MgOCl [C2/m] / rVV10 (remark: doubtful) / effective mass of electrons 0.80 m₀
Bi2AlO4F [C2/m] / TASK / effective mass of electrons 0.79 m₀